clean amorphous Al<sub>2</sub>O<sub>3</sub> surface, O atom (in C5H7O2; bonded to C, and to Al of the surface; one of 2 alike) of reacted acetylacetone (enol) (split into C5H7O2 (on Al) and H (on O)), 0.90 nm⁻² coverage
functional: PBEsol ΔSCF on r²SCAN+rVV10 geometries
remark: one small patch, and a learned potential made the glass; other products may be lower
O 1s BE (vs. E<sub>vac</sub> of the adsorbate-free surface, one-point calibration to experiment): 538.26 eV
O 1s CLS relative to the substrate component: 1.37 eV

bare monoclinic HfO2(-111), O atom (in C9H21O3Ti; bonded to C and Ti) of the adsorbed product of the step Ti(OiPr)4 → Ti(OiPr)3* + OiPr*, coverage 0.76 per nm²
functional: r²SCAN ΔSCF on r²SCAN+rVV10 geometries
remark: its lab check passed, but had no case like this; the product may have lower forms
O 1s BE (vs. E<sub>vac</sub> of the adsorbate-free surface, one-point calibration to experiment): 536.70 eV
O 1s CLS relative to the substrate component: 1.21 eV
O 1s CLS in the initial-state approximation, relative to the substrate peak: 0.87 eV
O 1s XPS shift due to final-state effects, measured from the substrate's own peak: 0.34 eV

bixbyite In<sub>2</sub>O<sub>3</sub> exposing an adsorbate-free (111) plane, surface O atom (bonded to 3 In, and to Ti of the adsorbate; 0.5 Å below the adsorbate-free surface's top heavy atom; O-In 2.13 to 2.22 Å, O-adsorbate Ti 2.46 Å) beside reacted TiCl4 (split into Cl3Ti (on In and O) and Cl (on In)), 0.56 nm⁻² coverage
functional: PBEsol ΔSCF on r²SCAN+rVV10 geometries
remark: its lab check passed, but had no case like this; other products may be lower
O 1s BE (vs. E<sub>vac</sub> of the adsorbate-free surface, one-point calibration to experiment): 535.14 eV
O 1s CLS relative to the substrate component: 0.03 eV

hydroxylated β-Ga<sub>2</sub>O<sub>3</sub>(010) surface with 5.8 terminal and 5.8 bridging OH groups per nm², O atom (in HO2; bonded to H and O) of the adsorbed product of the step OH* + H2O2 → OOH* + H2O, 0.73 nm⁻² coverage
functional: HSE06 ΔSCF on r²SCAN+rVV10 geometries
remark: its lab check passed, but had no case like this; the product may have lower forms; less sure, as electrons probably drifted into a level that the hole pulls down
O 1s BE (vs. E<sub>vac</sub> of the adsorbate-free surface, one-point calibration to experiment): 538.81 eV
O 1s CLS relative to the substrate component: 3.06 eV